Calculated properties

KF (potassium fluoride), (001) film, about 14 Å thick, with Rb for the outermost K / PBE / mean nearest-neighbor separation: 2.708 Å / vertical height h between the lowest and highest atoms: 11.13 Å / distance from a substituent to the closest unsubstituted atom of the slab: 2.709 Å
InAlGa2P4 in Cm, (010) surface, 4.0 Å film / PBE / mean nearest-neighbor separation: 2.336 Å / film thickness (nucleus to nucleus): 2.746 Å / minimum nearest-neighbour distance: 2.310 Å
SnS2 (stannic sulfide) in #227, (001) surface, 5.3 Å film / r²SCAN / mean nearest-neighbor separation: 2.474 Å / film thickness (nucleus to nucleus): 2.965 Å / minimum nearest-neighbour distance: 2.459 Å
AuTeI(001) surface in #14, 14.3 Å film / r²SCAN / mean nearest-neighbor separation: 2.647 Å / film thickness (nucleus to nucleus): 14.47 Å / minimum nearest-neighbour distance: 2.568 Å
PbCdTe2(11-20) surface in #166, 8.8 Å film / PBEsol / mean nearest-neighbor separation: 2.851 Å / film thickness (nucleus to nucleus): 7.405 Å / minimum nearest-neighbour distance: 2.777 Å
ordered Mg0.5Zn0.5O(010) surface in #26, 11.2 Å film / PBEsol / mean nearest-neighbor separation: 1.931 Å / film thickness (nucleus to nucleus): 9.340 Å / minimum nearest-neighbour distance: 1.888 Å
LaIrSi3(100) surface in #107, 8.6 Å film / PBE / mean nearest-neighbor separation: 2.532 Å / film thickness (nucleus to nucleus): 6.502 Å / minimum nearest-neighbour distance: 2.316 Å
CaF2-type cobalt disilicide(111) surface, 9.3 Å film / PBE / mean nearest-neighbor separation: 2.312 Å / film thickness (nucleus to nucleus): 7.610 Å / minimum nearest-neighbour distance: 2.292 Å